Calculated properties

WC gives Li2TlAlSe4 (lithium thallium aluminum selenide) [I-4, #82] a computed direct gap Eg,dir of 1.489 eV.
LDA gives MgYNO [Pmc21] a computed direct gap Eg,dir of 1.431 eV.
revM06 predicts that GaAl3AsSb3 [P3m1] (-1.2% uniaxial strain along [0001]) has a computed direct gap Eg,dir of 1.626 eV, a ΔE vs. the undeformed cell of 2.634 meV per atom and an axial stress under uniaxial loading (tensile positive) of -1.915 GPa.
LDA gives ordered Mg0.75Zn0.25O [Cmmm, #65] ((001) in-plane biaxial strain of +2%, no out-of-plane cell relaxation) a computed direct gap Eg,dir of 3.371 eV.